Simulation summary

Calculations on C$_2$H$_8$N$_4$O$_3$ (space group P2$_1$/c, monoclinic) (at p = 1 GPa) with vdW-DF-C09 yield a CBM effective mass of 2.73 m₀.

With PBEsol, we obtain for A15 Cr3Rh (space group Pm-3n) (+0.5% biaxial strain in the (001) plane) a V/N of 12 Å³/atom.

Calculations on W$_2$TaB$_4$ (space group Immm, orthorhombic) with rSCAN yield a D(E) averaged from about 0.2 eV below to about 0.2 eV above E$_F$ of 0.295 states/eV per atom.

With SevenNet-0 (machine-learned potential), we obtain for MoVB$_2$ (space group Amm2, orthorhombic) an incompressibility of 242 GPa.